DFT results

PET-OMat-S (machine-learned potential) predicts that the (001) face of vanadium(IV) oxide (space group Pnma, No. 62) (12.6 Å film) has a surface energy of 0.80 J/m².